Computed values

BaSrIn$_2$Sb$_2$ (space group P-3m1, No. 164), same cell size and shape as BaSrAg$_2$Sb$_2$ by SCAN => near-Fermi-level density of states (DOS, window half-width ≈ 0.2 eV) 0.257 states/eV per atom
Zn$_3$Sn$_3$Se$_2$Te$_4$ (space group C2/m, No. 12) by DFT (PBEsol) => mean atomic volume 25.2 Å³ per atom
Au$_6$InAl (space group P4/mmm, No. 123) by MACE-MPA-0 (machine-learned potential) => lowest optical phonon frequency at Γ (imaginary shown as negative) 34.15 cm-1
Ir4Zn5 (space group I4/mmm) by PET-OMat-S (machine-learned potential) => E$_f$ -0.01 eV per atom
In$_3$GaTe$_2$S$_2$ (space group F222, No. 22), pressure: 6 GPa by HSE06 hybrid DFT => computed VBM–CBM gap 0.00 eV
Ta5AlC2 (space group P-6m2), on the lattice of Hf5AlC2 by DFT (PBEsol) => near-Fermi-level density of states (DOS, window half-width ≈ 0.2 eV) 0.729 states/eV per atom
W$_3$MoO$_{12}$ (space group I4mm, No. 107), pressure: 6 GPa by HSE06 hybrid DFT => computed VBM–CBM gap 1.50 eV
Fe2Pt2Ni3 (space group Cmmm), +0.5% uniaxial strain along [100] by BEEF-vdW => near-Fermi-level density of states (DOS, window half-width ≈ 0.2 eV) 1.081 states/eV per atom, spin polarization around the Fermi energy -58.03 %, max. atomic spin moment m$_s$ 2.661 μB